Simulation summary

a shorted capacitor of polar (Pca21) Hf0.5Zr0.5O2 (111) between Ru(0001) electrodes, 6 cation planes thick, ordered alloy, hcp Ru strained to fit the film, abrupt single-domain model, polarization counted from cubic fluorite, with 1/2 O added for each outermost cation at its top interface, polarized toward the top interface | r2SCAN+rVV10 (remark: not checked against measurements) | out-of-plane internal field E_int in the film (positive if parallel to the polarization) 3.7 MV/cm
gaseous AsH2(OEt), name: ethoxyarsine | ωB97M-V without VV10//ωB97X-D3(BJ) (remark: not checked against measurements) | α_iso (static, electronic) 9.41 Å3
gaseous SH(NEtMe), name: (ethylmethylamido)hydridosulfur | ωB97M-V//ωB97X-D3(BJ) | cation relaxation energy (E_relaxed − E_neutral geometry) -1.33 eV
one Ni atom on a free-standing pristine PtSe2 monolayer with the octahedral 1T structure | r2SCAN+rVV10 (remark: this method missed its lab check; may not be converged) | transition-state energy relative to the isolated atom, for passage through the sheet -1.47 eV | ΔETS for passing through the sheet (ref. bulk Ni) 3.38 eV
nickel disilicide in Fm-3m, point defect Ni_i, interstitial void site, not a split interstitial, lowest-energy configuration found | r2SCAN + dilute-defect thermodynamics with r2SCAN vibrations (remark: not checked against measurements; which defect holds an off-stoichiometry is unsure) | log10 of the equilibrium defect concentration per lattice site at 400 °C in the stoichiometric crystal -16.9 | log₁₀ of the thermal-equilibrium defect concentration per lattice site at 400 °C for an 0.2 at.% Ni excess -13.8 | log₁₀ of the thermal-equilibrium defect concentration per lattice site at 400 °C for an 0.2 at.% Si excess -19.1
scandium monosilicide in Cmcm, 0.2 at.% Si-rich | r2SCAN + transition-state theory with r2SCAN vibrations (remark: this method missed its lab check on diffusion in compounds; a lower path may exist) | local Arrhenius slope at 300 °C, as an activation energy, of the net-transport (not tracer) diffusivity of Sc in the b direction 2.46 eV | lg D of Sc parallel to b at 100 °C, mass-transport diffusivity rather than tracer diffusivity, D in cm² s⁻¹ -37.6 | lg D of Sc parallel to b at 300 °C, mass-transport diffusivity rather than tracer diffusivity, D in cm² s⁻¹ -26.1 | lg D of Sc parallel to b at 400 °C, mass-transport diffusivity rather than tracer diffusivity, D in cm² s⁻¹ -22.9 | D0 of Sc for net transport (not tracer), ∥ b 3e-05 cm²/s | activation volume for net-transport (non-tracer) diffusion of Sc along the b axis 1.28 atomic volumes
amorphous indium-germanium oxide with a cation ratio of In:Ge = 5:1 | r²SCAN (remark: a learned potential made the glass; not checked against measurements) | share of linked metal-oxygen polyhedra that share a corner 71 % | share of linked metal-oxygen polyhedra that share an edge 28 % | share of linked metal-oxygen polyhedra that share a face 1 %
InGaZnO4 in P2/m, Li on Zn's site next to Sn on In's site, with its cations ordered, in its lowest form at each charge | HSE (remark: not checked against measurements) | change in defect formation energy at -1.5% volumetric strain under hydrostatic deformation, charge state 0 -72 meV | change in defect formation energy at +1.5% volumetric strain under hydrostatic deformation, charge state 0 60 meV | formation enthalpy change of the defect in charge state 0 with -2% equibiaxial strain in the (001) plane -104 meV | formation enthalpy change of the defect in charge state 0 with +2% equibiaxial strain in the (001) plane 115 meV | formation energy relative to the unstrained crystal at -1% strain under [100] uniaxial stress, defect charge 0 -15 meV | formation energy relative to the unstrained crystal at +1% strain under [100] uniaxial stress, defect charge 0 16 meV